First-principles data

| Formula | System | Method | Remark | Result |
|---|---|---|---|---|
| amorphous Al$_2$O$_3$ surface with OH at an areal density of 7.2 nm⁻² | Cl atom (bonded to Hf; accepting 3 H bonds from O) of intact adsorbed HfCp2Cl2, at a coverage of 0.90/nm² | PBEsol ΔSCF on r2SCAN+rVV10 geometries | its lab check passed, but had no case like this; one small patch, and a learned potential made the glass; the surface is metastable, as it has a lower form | Cl 2p3/2 core ionization energy (relative to the vacuum level of the surface with no adsorbate, calibrated using one experimental peak) 203.47 eV |
| bare Ru(0001) | Cl atom (in Cl4Ta; bonded to Ta) of the adsorbed product of the step TaCl5 → TaCl4* + Cl*, coverage 0.99 per nm² | RPBE ΔSCF on r2SCAN+rVV10 geometries | its lab check passed, but had no case like this; the product may have lower forms | Fermi-referenced Cl 2p3/2 XPS binding energy calibrated to a single measured peak 198.52 eV |
| Mo(110), with half a layer of O in threefold hollows (2×1) | Cl atom (bonded to 3 Mo of the surface) of reacted HfCl4 (split into Cl3Hf (on Mo and O) and Cl (on Mo)), coverage 0.89 per nm² | PBEsol ΔSCF on r2SCAN+rVV10 geometries | its lab check passed, but had no case like this; other products may be lower | Fermi-referenced Cl 2p3/2 XPS binding energy calibrated to a single measured peak 198.95 eV |
| Si(100)-p(2×2) (clean, buckled dimers) | Cl atom (bonded to Ga) of intact adsorbed GaCl3, at a coverage of 0.85/nm² | HSE06 ΔSCF on r2SCAN+rVV10 geometries | its lab check passed, but had no case like this; partly dissociated, with a bond stretched by over 18%; at best metastable, as a reacted form is lower | Cl 2p3/2 core ionization energy (relative to the vacuum level of the surface with no adsorbate, calibrated using one experimental peak) 204.11 eV |